Computed values

| Formula | Symmetry | Method | Remark | top zone-centre optical mode [cm^-1] |
|---|---|---|---|---|
| tetragonal Zr₂Ge | #140 | MACE-MPA-0 (machine-learned potential) | without LO-TO splitting | 204 |